DFT results

| crystal | space group | measured | method | result |
|---|---|---|---|---|
| BaAg2F4 | I41/a | - | r²SCAN shifted to the HSE06 gap | long-wavelength refractive index 1.68; high-frequency dielectric constant 2.81; index of refraction n for 589 nm light 1.70; long-wavelength refractive-index anisotropy 0.030; double refraction for 589 nm light 0.030; νd 35 |
| LaFeWO6 | Pc | - | r²SCAN+U shifted to the HSE06 gap | long-wavelength refractive index 2.27; high-frequency dielectric constant 5.16; index of refraction n for 589 nm light 2.38; long-wavelength refractive-index anisotropy 0.015; double refraction for 589 nm light 0.018; νd 14 |
| Nd3N2SeBr | Pnma | - | r²SCAN+rVV10 shifted to the HSE06 gap | long-wavelength refractive index 2.47; high-frequency dielectric constant 6.11; index of refraction n for 589 nm light 2.66; long-wavelength refractive-index anisotropy 0.048; double refraction for 589 nm light 0.060; threshold energy for direct absorption of 1 per micrometer 1.85 eV |
| KNdGeS4 | P21 | - | r²SCAN+rVV10 shifted to the HSE06 gap | long-wavelength refractive index 2.21; high-frequency dielectric constant 4.88; index of refraction n for 589 nm light 2.30; long-wavelength refractive-index anisotropy 0.087; double refraction for 589 nm light 0.107; νd 18 |
| DyPaS4 | P2/m | - | r²SCAN+rVV10 shifted to the HSE06 gap | long-wavelength refractive index 2.46; high-frequency dielectric constant 6.03; index of refraction n for 589 nm light 2.65; long-wavelength refractive-index anisotropy 0.292; double refraction for 589 nm light 0.353; threshold energy for direct absorption of 1 per micrometer 2.71 eV |
| SnTe | Pnma | SnTe (Fm-3m): refractive index = 6.5, electronic permittivity = 45 | r²SCAN+rVV10 shifted to the HSE06 gap | long-wavelength refractive index 4.42; high-frequency dielectric constant 19.6; index of refraction n for 589 nm light 5.71; long-wavelength refractive-index anisotropy 0.561; double refraction for 589 nm light 0.717; threshold energy for direct absorption of 1 per micrometer 1.15 eV |
| Ba2La2Se5 | Cmce | - | r²SCAN+rVV10 shifted to the HSE06 gap | long-wavelength refractive index 2.55; high-frequency dielectric constant 6.48; index of refraction n for 589 nm light 2.78; long-wavelength refractive-index anisotropy 0.040; double refraction for 589 nm light 0.111; threshold energy for direct absorption of 1 per micrometer 2.22 eV |
| Ti2VO5 | C2/c | - | r²SCAN+U shifted to the HSE06 gap | long-wavelength refractive index 2.88; high-frequency dielectric constant 8.29; index of refraction n for 589 nm light 2.22; long-wavelength refractive-index anisotropy 0.510; double refraction for 589 nm light 0.707; threshold energy for direct absorption of 1 per micrometer 1.27 eV |
| Na2AgICl6 | P1 | - | r²SCAN+rVV10 shifted to the HSE06 gap | long-wavelength refractive index 2.24; high-frequency dielectric constant 5.03; index of refraction n for 589 nm light 2.93; long-wavelength refractive-index anisotropy 0.989; double refraction for 589 nm light 2.400; threshold energy for direct absorption of 1 per micrometer 1.82 eV |
| Cs2RbCo(CN)6 | P21/c | - | r²SCAN shifted to the HSE06 gap | long-wavelength refractive index 1.56; high-frequency dielectric constant 2.44; index of refraction n for 589 nm light 1.58; long-wavelength refractive-index anisotropy 0.008; double refraction for 589 nm light 0.008; νd 53 |
| RbMnHP3O10 | C2/c | - | r²SCAN+U shifted to the HSE06 gap | long-wavelength refractive index 1.61; high-frequency dielectric constant 2.59; index of refraction n for 589 nm light 1.64; long-wavelength refractive-index anisotropy 0.100; double refraction for 589 nm light 0.132; threshold energy for direct absorption of 1 per micrometer 3.03 eV |
| CsRbWS4 | P21/m | - | r²SCAN+rVV10 shifted to the HSE06 gap | long-wavelength refractive index 2.16; high-frequency dielectric constant 4.68; index of refraction n for 589 nm light 2.32; long-wavelength refractive-index anisotropy 0.036; double refraction for 589 nm light 0.055; νd 8.1 |